Computed values

compound	symmetry	system	theory	remark	result
two-atom system of uncharged Rh and Hf in free space	-	lowest-energy state found, with respect to the isolated atoms	scalar-relativistic PBE0	not checked against measurements	interatomic potential at 0.8 Å 620.0 eV; interatomic potential at 0.9 Å 362.0 eV; interatomic potential at 1 Å 213.9 eV
3C-carborundum	#216	point defect Sb_Si, defect charge +1, concentration 1e20 cm⁻³, carrier-phonon scattering not included	PBEsol (partly with r2SCAN force constants) + T-matrix and Boltzmann transport	the same calculation in r2SCAN missed its lab check on dopants that give free carriers; the defect's scattering is probably a little low; from a small supercell, whose images affect the defect strongly	mean phonon scattering rate at 2 THz due solely to defect-induced IFC changes 0.014 ns⁻¹; mean phonon scattering rate at 3 THz due solely to defect-induced IFC changes 0.11 ns⁻¹; mean phonon scattering rate at 4 THz due solely to defect-induced IFC changes 0.52 ns⁻¹; mean phonon scattering rate at 6 THz due solely to defect-induced IFC changes 5.6 ns⁻¹; mean phonon scattering rate at 8 THz due solely to defect-induced IFC changes 37 ns⁻¹; mean phonon scattering rate at 12 THz due solely to defect-induced IFC changes 11 ns⁻¹